{"formula": "free-standing (100) slab of polar orthorhombic (Pca21) Hf0.5Zr0.5O2 with 6 cation layers", "case": "polar axis c, Hf and Zr in alternate planes, 1×2 cell, bare", "xc": "one-shot HSE06 on r2SCAN+rVV10 orbitals and geometries", "remark": "not checked against measurements; the k-mesh can miss a band edge", "ionisation energy (polarization's positive face) [eV]": 8.16, "ionisation energy (polarization's negative face) [eV]": 8.35, "electron affinity (polarization's positive face) [eV]": 3.04, "electron affinity (polarization's negative face) [eV]": 3.23, "calculated band gap (counting any surface states) [eV]": 5.12}
{"formula": "slab model of the monoclinic HfO2 (001) surface (P21/c, free-standing, 7 cation layers)", "case": "bare", "xc": "r2SCAN+rVV10", "remark": "not checked against measurements; the k-mesh can miss a band edge", "ionisation energy (mean of both faces) [eV]": 7.39, "electron affinity (mean of both faces) [eV]": 3.21, "calculated band gap (counting any surface states) [eV]": 4.18}
{"formula": "free-standing (001) slab of polar orthorhombic (Pca21) ZrO2 with 6 cation layers", "case": "polar axis c, with 1 × (F⁻ added on the positive face and O replaced by F on the negative face) per 27 Å² cell", "xc": "r2SCAN+rVV10", "remark": "the same calculation in HSE06 missed its lab check; the k-mesh can miss a band edge", "ionisation energy (from the bulk band edge, polarization's positive face) [eV]": 6.60, "ionisation energy (from the bulk band edge, polarization's negative face) [eV]": 7.67}
{"formula": "isolated AlN(0001) slab of 6 cation planes built from the P6_3mc wurtzite phase", "case": "2×2 cell, with 3 × (NH2⁻ added on the positive face and H⁺ added on the negative face) per 33 Å² cell", "xc": "HSE06 on r2SCAN+rVV10 geometries", "remark": "not checked against measurements; sensitive to the arrangement of H; the k-mesh can miss a band edge", "ionisation energy (polarization's positive face) [eV]": 5.51, "ionisation energy (polarization's negative face) [eV]": 3.91, "electron affinity (polarization's positive face) [eV]": 2.39, "electron affinity (polarization's negative face) [eV]": 0.80, "calculated band gap (counting any surface states) [eV]": 3.11}
{"formula": "a free-standing (110) film of 4 cation layers cut from rutile (P42/mnm) TiO2", "case": "2×1 cell, with 2 × (O added as a peroxide) on each face per 38 Å² cell", "xc": "one-shot HSE06 on r2SCAN+rVV10 orbitals and geometries", "remark": "not checked against measurements; the k-mesh can miss a band edge", "ionisation energy (mean of both faces) [eV]": 8.73}
{"formula": "a free-standing (010) film of 10 cation layers cut from θ (C2/m) Al2O3", "case": "indexed on a 11.8 × 2.9 × 5.6 Å cell, bare", "xc": "one-shot HSE06 on r2SCAN+rVV10 orbitals and geometries", "remark": "this method missed its lab check; the k-mesh can miss a band edge", "ionisation energy (from the bulk band edge, mean of both faces) [eV]": 8.40}
{"formula": "5-cation-layer CeO2(100) slab (fluorite, Fm-3m) in vacuum", "case": "bare", "xc": "r2SCAN+rVV10", "remark": "not checked against measurements; the k-mesh can miss a band edge", "ionisation energy (mean of both faces) [eV]": 7.19, "electron affinity (mean of both faces) [eV]": 5.29, "calculated band gap (counting any surface states) [eV]": 1.90}
{"formula": "a free-standing (110) film of 9 cation layers cut from rock salt (Fm-3m) MgO", "case": "bare", "xc": "one-shot HSE06 on r2SCAN+rVV10 orbitals and geometries", "remark": "this method missed its lab check; the k-mesh can miss a band edge", "ionisation energy (from the bulk band edge, mean of both faces) [eV]": 6.58}